Computed values

r²SCAN run on Co7Fe5Pt2 (space group C2/m), neutral platinum vacancy (VPt), calculated in a cell of 28 atoms (remark: doubtful: the result may have an error that comes from the set-up or the analysis) finished: mean radial shift ⟨Δr⟩ of the defect's first neighbours (negative if inward) = -0.056 angstrom
SG4 run on FrPbSb(110) slab (space group C2/m), t_film = 8.6 Å finished: computed direct gap Eg,dir = 0.538 eV
LDA run on hexagonal Ga2S3 (space group P6_1) finished: computed max. energy gap near EF = 1.647 eV, computed HOMO-LUMO gap = 1.647 eV; vs experiment: Ga2S3 (Cc): band gap = 3.2 eV
r2SCAN+D3(BJ)-ATM+SOC run on ordered Sc0.75In0.25N (space group Pmmn) finished: computed direct gap Eg,dir = 1.021 eV
PBEsol run on BeZnS2 (space group I-42d), B substituting for Zn, 1 in 8 (remark: doubtful) finished: net μ_spin per cell = 0.331 μB, largest local magnetic moment (spin contribution) = 0.065 μB
rev-vdW-DF2 run on Ga2AlInTe2S2 (space group Cm) finished: harmonic average of the effective mass of holes over crystal directions = 0.407 m₀
LDA run on CuNiP (space group F-43m), gold-on-nickel substitution (AuNi), site fraction 1/8 finished: mean density of states in a window of roughly ±0.4 eV centred on EF = 0.582 states/eV per atom
HISS run on Fe5Ir(101) slab (space group P4/mmm), t_film = 10.7 Å finished: E_vac − EF = 3.94 eV
BEEF-vdW run on CrNi3Pt(010) slab (space group C2/m), t_film = 7.2 Å finished: mean density of states in a window of roughly ±0.2 eV centred on EF = 1.617 states/eV per atom
r²SCAN run on F6ThTl2 (space group P-62m), neutral thallium vacancy (VTl), 27-atom host supercell, chemical potentials taken from the elemental phases finished: ΔEf = 3.58 eV
r²SCAN run on Si3Ta5 (space group Fmmm), gold-on-tantalum substitution (AuTa) (site 1 of 3), site fraction 1/20 finished: mean density of states in a window of roughly ±0.4 eV centred on EF = 0.377 states/eV per atom
r2SCAN+SOC run on AgInSn (space group R3m), (11-20) surface, 8.4 Å film (remark: doubtful: it includes the strain energy of another functional's geometry) finished: surface energy σ = 0.27 J m⁻²